formula & space group & functional & mean electron mass [electron masses] \\
\hline
PdPt$_{3}$S$_{4}$ & Fmmm, No. 69 & mBJ & 0.95 \\
thorium(IV) phosphide (Th$_{3}$P$_{4}$) & R-3m, No. 166 & mTASK & 0.18 \\
AlBNAs & R3m & LMBJ & 0.39 \\
Li$_{4}$CaAs$_{2}$ & R-3m, No. 166 & r2SCAN meta-GGA & 0.42 \\
ordered Cs$_{0.5}$K$_{0.5}$LiTe & P-3m1, No. 164 & PBEsol+D3(BJ) & 0.47 \\
Li$_2$RbF$_3$ & Immm & DFT-LDA & 0.56 \\
Ag$_{2}$Pb$_{2}$S$_{3}$ & C2/m, No. 12 & rVV10 & 0.30 \\
LiIrO$_{2}$ & P-3m1, No. 164 & DFT-LDA & 0.75 \\